monoclinic SnHgAg2Te2S2 [C2] by r²SCAN+rVV10 -> enthalpy of formation -0.21 eV/atom
Cr3SiB4 [Pmmm] by r2SCAN -> ⟨ε_2^inter⟩ (λ = 800–2500 nm) 35.2, volume-normalized absorption cross-section of a small spherical particle in water, averaged over λ = 700–1350 nm 4.4 μm² per μm³, volume-normalized absorption cross-section of a small spherical particle in water, averaged over λ = 400–700 nm 12.7 μm² per μm³
orthorhombic AlZr2Ge [Amm2], spin-orbit: if heavy by r2SCAN -> ρ_ph(300 K) along the most conductive axis 13.57 micro-ohm cm, resistivity anisotropy ρ_max/ρ_min 2.51, phonon-limited resistivity at 77 K from the Ziman formula (r2SCAN, including any spin-orbit correction) 2.93 micro-ohm cm, (1/ρ)(dρ/dT) of the phonon-limited resistivity at 300 K in r2SCAN with any SOC correction 0.375 % per K, τ_Drude (300 K, r2SCAN, SOC-corrected where applicable) 15.8 fs, bare plasma frequency from the r2SCAN functional, after any correction for spin-orbit effects 3.76 eV
rhombohedral magnesium hafnate [R3c] by DD-RSH-CAM with spin-orbit coupling -> calculated VBM–CBM gap 8.30 eV
rhombohedral Al3NiHf2 [R-3m] by r2SCAN -> magnetic moment 0.00 Bohr magnetons per atom
AuTl8 [I4/mmm], (100) surface by r2SCAN -> WF 3.55 eV
KGd2AgS4 [Cmcm] by Boltzmann equation in r²SCAN -> wave-like tunneling fraction of the lattice thermal conductivity at 300 K from the Boltzmann transport equation with r2SCAN 7.88 %, average frequency-normalised phonon broadening at 300 K at the r2SCAN level 3.4 %
orthorhombic dipotassium trisulfide [Cmc21] by r²SCAN, from the elastic constants -> polycrystalline P-wave velocity V_P 3.95 km s⁻¹, polycrystalline transverse sound velocity 2.24 km s⁻¹, Debye temperature (T_D) derived from the elastic tensor 245 K
cubic potassium magnesium hydride [Pm-3m] by r²SCAN with independent particles and HSE06's gap, where absorption reaches 1 per μm (remark: by direct transitions alone, 2.30 eV above the indirect gap) -> optical absorption edge taken at α = 1 μm⁻¹ 5.86 eV
monoclinic In2Cu2SiS6 [C2], temperature: 600, bands: hse06, carriers: holes, doping: 19 by AMSET without the carriers' screening of phonons (r²SCAN's bands fitted to HSE06's, with spin-orbit coupling) -> μ_h (AMSET, 600 K) 5 cm2/V·s, second-best-axis μ_p at 600 K computed with AMSET 5 cm2/V·s, fraction of hole scattering due to polar phonons in the pure crystal at 600 K 95 %, 1/τ_POP (holes, pure crystal, 600 K) 210.8 per ps, hole mobility at p = 10¹⁹ cm⁻³ and 600 K (AMSET) 4 cm2/V·s, p-type conductivity at p = 10¹⁹ cm⁻³ and 600 K (AMSET) 6 S/cm
trigonal Ta2Ni2Mg2O9 [P-3c1] by r²SCAN+U -> enthalpy of formation -2.67 eV/atom
BaRh2Ga3 [Cmcm] by r²SCAN with the coupling to phonons -> Sommerfeld constant from r2SCAN with any spin-orbit coupling correction included 7.86 mJ/(mol K²)